Simulation summary

Compound; System; Method; Remark; Relaxation energy (charge +1, from the geometry of charge 0) [eV]; Huang Rhys factor (charge +1, from the geometry of charge 0)
C-type scandium oxide; Mg substituting for Sc, on the Sc site with 6 O neighbours at a mean 2.12 Å, net spin 2 μB at charge +1 and 1 μB at charge 0; r²SCAN; "the same atoms are lower as another defect; one charge would lose its carrier to a band; from an extrapolated curve; such values missed their lab check"; 0.42; 8.5